At the r2SCAN level, an In atom (bonded to 6 O at 2.17 to 2.38 Å) in amorphous In-Ga-Zn-O (In:Ga:Zn = 5:1:6) (non-defective cell, melt-quench realization 1) (remark: such values missed their lab check, which had only other elements; a learned potential made the glass) shows a ¹¹⁵In NQCC (C_Q) of -162 MHz and a ηQ of 0.58.
At the LAK on r2SCAN geometries level, an In atom (bonded to 5 O; 3.78 Å from the defect) at an O vacancy holding one H (charge +1; as H on metal; the missing O was bonded to 3 In; nearest metals In at 2.0 Å, In at 2.2 Å, In at 2.5 Å, In at 3.2 Å and In at 3.7 Å) in amorphous In2O3 (remark: such values missed their lab check, which had only other elements; a learned potential made the glass) shows a ¹¹⁵In NQCC (C_Q) of -302 MHz.
At the LAK on r2SCAN geometries level, an In atom (bonded to 5 O; 3.39 Å from the defect) at an O vacancy holding one H (charge -1; as H on metal; the missing O was bonded to 1 In and 2 Ga; nearest metals Ga at 1.4 Å, In at 1.9 Å, Ga at 2.1 Å, In at 3.4 Å and Ga at 3.5 Å) in amorphous In-Ga-Zn-O (In:Ga:Zn = 1:4:1) (remark: such values missed their lab check, which had only other elements; a learned potential made the glass; metals trap two of the electrons, and in HSE06 such forms are almost never as stable as charge +1) shows a ¹¹⁵In NQCC (C_Q) of -209 MHz.
According to HSE06 on r2SCAN geometries, an In atom (bonded to 4 O and 1 H; to 6 O without the defect; 2.10 Å from the defect) at an O vacancy holding one H (charge +1; as H on metal; the missing O was bonded to 2 In and 1 Ga; nearest metals In at 2.1 Å, In at 2.4 Å, Zn at 2.6 Å, Ga at 2.7 Å and Zn at 3.1 Å) in amorphous In-Ga-Zn-O (In:Ga:Zn = 2:1:1) (remark: such values missed their lab check, which had only other elements; a learned potential made the glass) has a ¹¹⁵In NQCC (C_Q) of -218 MHz.
At the r2SCAN level, an In atom (bonded to 6 O at 2.12 to 2.30 Å) (the higher in coupling of 2 such) in amorphous In-Zn mixed oxide with a molar In-to-Zn ratio of 1:3 (non-defective cell, melt-quench realization 3) (remark: such values missed their lab check, which had only other elements; a learned potential made the glass) shows a ¹¹⁵In NQCC (C_Q) of 158 MHz and a ηQ of 0.76.
At the HSE06 on r2SCAN geometries level, an In atom (bonded to 5 O; 3.38 Å from the defect) at interstitial H (charge -1; as H on metal; nearest metals In at 1.8 Å, In at 2.7 Å, In at 2.7 Å, In at 3.1 Å and In at 3.1 Å) in amorphous In-Ga-Zn-O (In:Ga:Zn = 10:1:1) (remark: such values missed their lab check, which had only other elements; a learned potential made the glass; usually not the lowest form at this charge) shows a ¹¹⁵In NQCC (C_Q) of 124 MHz.
According to r2SCAN, an In atom (bonded to 5 O at 2.07 to 2.26 Å) in amorphous In-Ga-Zn-O (In:Ga:Zn = 3:1:2) (non-defective cell, melt-quench realization 2) (remark: such values missed their lab check, which had only other elements; a learned potential made the glass) has a ¹¹⁵In NQCC (C_Q) of 230 MHz and a ηQ of 0.48.
According to HSE06 on r2SCAN geometries, an In atom (bonded to 5 O at 2.06 to 2.33 Å) in amorphous In-Zn mixed oxide with a molar In-to-Zn ratio of 1:2 (non-defective cell, melt-quench realization 1) (remark: such values missed their lab check, which had only other elements; a learned potential made the glass) has a ¹¹⁵In NQCC (C_Q) of -232 MHz.